With r²SCAN+U, we obtain for TlFe(SeO4)2 in R-3, no. 148 an electron density of states mass of 13 m_e, an effective density of conduction states at 300 K of 1.1e+21 per cm³, a distance to the next conduction band of its spin of 0.01 eV, a hole mass of 6.8 m_e, a hole density of states mass of 16 m_e and an effective density of valence states at 300 K of 1.5e+21 per cm³.

With r²SCAN+rVV10, we obtain for La2H2ICl3 in P3m1, no. 156 a mean Bader charge (La) of 1.96 e, a mean Bader charge (H) of -0.60 e, a mean Bader charge (I) of -0.58 e and a mean Bader charge (Cl) of -0.72 e.

Calculations on Na2Mg5(PO4)4 in P-1 with r²SCAN + spin-orbit coupling yield a valence spin splitting of 0.00 meV, a valence spin splitting coefficient α of 0.00 eV Å, a conduction spin splitting of 0.00 meV and a conduction spin splitting coefficient α of 0.00 eV Å.

With DFT (r2SCAN), we obtain for NaLiHg2F6 in R-3, no. 148 a hole mass (in the ab plane) of 6.8 m_e and a hole mass (along c) of 12 m_e.

With DFT (r2SCAN), we obtain for Y3Rh2Si4 in C2/m, no. 12 a permittivity at 633 nm (ε1) of 2.5 and a permittivity at 633 nm (ε2) of 16.

With r²SCAN+rVV10, we obtain for Hg4GeS6 in Cc, no. 9 an electron effective mass of 0.12 electron masses.

With DFT (r2SCAN), we obtain for Li4IrCuGe2 in P-4m2, no. 115 a states at Fermi level with spin-orbit coupling of 0.32 per eV per atom.

With DFT (r2SCAN), we obtain for Na2LaIrH8 in P-3m1, no. 164 a formation energy of -0.49 eV per atom.